* w-aluminum nitride, H_i–Ca_Al, charge +1, spin 1/2, about C1 symmetry, nucleus: Al with 4 N at 1.85 to 1.91 Å, 1.91 Å from the atom with the most spin: PBEsol on HSE06 geometries (remark: the isotropic part lacks core polarization) isotropic ²⁷Al hyperfine coupling a -19.5 MHz, axial ²⁷Al hyperfine coupling b (A∥ = a + 2b) 0.45 MHz